Computed values

compound, system, theory, remark, dissociation energy at 0 K [eV]
loss of neutral Re from gas-phase Re(NH2)⁺ to give NH2⁺, -, ωB97M-V//ωB97X-D3(BJ), not checked against measurements, 6.41
gas-phase dissociation ZnH(iPr)⁺ → ZnH⁺ + iPr, -, ωB97M-V//ωB97X-D3(BJ), not checked against measurements, 2.15
gas-phase dissociation Co(acac)3⁺ → Co(acac)2 + acac⁺ (rearranged), acac: acetylacetonato, ωB97M-V//ωB97X-D3(BJ), not checked against measurements, 2.58
gas-phase dissociation WF5(NEtMe)⁺ → WF5⁺ + NEtMe, -, ωB97M-V//ωB97X-D3(BJ), not checked against measurements; the ion is at best metastable, 3.09
the gas-phase dissociation MgMeCl⁺ → MgCl + CH3⁺, -, ωB97M-V//ωB97X-D3(BJ), not checked against measurements, 3.27
AlCl⁺ + Cl dissociation pathway of isolated AlCl2⁺, -, ωB97M-V//ωB97X-D3(BJ), not checked against measurements, 4.40
the gas-phase dissociation AsH2I⁻ → AsH2 + I⁻, -, ωB97M-V//ωB97X-D3(BJ), not checked against measurements, 0.34
gas-phase dissociation Mo(CO)5(PMe3)⁺ → Mo(CO)5⁺ + PMe3, -, ωB97M-V//ωB97X-D3(BJ), not checked against measurements; far from the other functionals, 2.67
Cl⁺ elimination from GaCl2(OCH2CF3)⁺ in vacuum to yield GaCl(OCH2CF3), -, ωB97M-V//ωB97X-D3(BJ), not checked against measurements, 6.89
Cl⁺ elimination from InCl(AsH3)⁺ in vacuum to yield In(AsH3), -, ωB97M-V//ωB97X-D3(BJ), not checked against measurements, 9.18
the gas-phase dissociation ZnH(tBu)⁺ → ZnH⁺ + tBu, -, ωB97M-V//ωB97X-D3(BJ), not checked against measurements, 2.36
formation of TiHF⁺ by gas-phase elimination of atomic H from the rearranged molecular ion TiH2F⁺, -, ωB97M-V//ωB97X-D3(BJ), not checked against measurements, 2.78